First-principles data

r2SCAN+SOC run on BiCoS [Pmn21], +1.5% biaxial strain parallel to (010) finished: V/N = 19 Å^3/atom
DFT-HSE06 run on ZnMgLa2N [P4/mmm] finished: V/N = 23 Å^3/atom
DFT-PBEsol run on Rb4Li2BiSb [Amm2] (remark: doubtful) finished: mh* (harmonic average over directions) = 2.836 m₀
DFT-r2SCAN run on WMn2 [I4/mmm] finished: V/N = 14 Å^3/atom
DFT-HSE06 run on PbTlTeBr [R3m], with the lattice vectors of TlPbTeCl finished: theoretical band-gap energy = 1.2 eV
DFT (LDA) run on Ba2GeO4 [I4/mmm] finished: minimum optical phonon frequency ω_min at the Γ point (imaginary modes negative) = 107.6 cm⁻¹
DFT-r2SCAN run on AlMn2ScMg [I-4m2] finished: total magnetic moment per atom = 0.8 μB/atom
vdW-DF3-opt1 run on Fe2SiGe [P4/mmm] finished: minimum optical phonon frequency ω_min at the Γ point (imaginary modes negative) = 185.5 cm⁻¹
rVV10 run on CsVOBr3Cl [P1] finished: Debye characteristic temperature from elastic data = 130.4 K
SevenNet-l3i5 (machine-learned potential) run on InMn2AgTe4 [I-42m] finished: V/N = 34 Å^3/atom
WC run on ZnTi2N MAX phase, +1% biaxial strain parallel to (0001) finished: theoretical band-gap energy = 0.0 eV
AM05 run on Mo3WN4 [P-6m2], -1.6% uniaxial strain along [11-20] finished: density of electronic states g(E) within roughly 0.2 eV on either side of the Fermi level = 0.507 states/eV per atom
TM run on Al2InPAs2 [I-4m2], uniaxially strained by -3% along [110], zero transverse strain finished: energy difference ΔE with respect to the unstrained lattice = 7.291 meV per atom, uniaxial tensile stress (negative in compression) = -3.317 GPa
HISS run on CuRu2W [Fm-3m] finished: density of electronic states g(E) within roughly 0.2 eV on either side of the Fermi level = 0.560 states/eV per atom, average band velocity magnitude at EF = 4.772 10⁵ m/s
DFT-PBEsol run on Cd3SeTe2 [Pmm2] finished: E_f = -0.4 eV atom⁻¹
DFT-PBEsol run on Hg2Cd3Te5 [I-4m2] (remark: without LO-TO splitting) finished: maximum zone-center phonon frequency (no LO-TO splitting) = 155 cm⁻¹
DFT (LDA) run on PtHgCl6 [C2/m] finished: E_f = -0.7 eV atom⁻¹
DFT-r2SCAN run on Zn3Pt3Zr2Hf [Amm2] finished: minimum optical phonon frequency ω_min at the Γ point (imaginary modes negative) = 89.63 cm⁻¹
DFT-PBEsol run on IrCsSe2 [R-3m] finished: Debye characteristic temperature from elastic data = 238.4 K
r2SCANh run on ZrTiTe4Br4 [C2] finished: theoretical band-gap energy = 0.9 eV
PET-MAD-S 1.6 (machine-learned potential) run on OsTiP [P-62m] finished: V/N = 14 Å^3/atom
r2SCAN+rVV10 run on TlF [P4/nmm] finished: theoretical smallest valence-to-conduction band gap at the same k-point = 3.277 eV
rVV10 run on HfSn3S3Se5 [P3m1] finished: electron band mass = 0.48 m₀
DFT-HSE06 run on Cu2Al2SeSTe2 [C2], +1.5% uniaxial strain along [010] finished: theoretical smallest valence-to-conduction band gap at the same k-point = 1.792 eV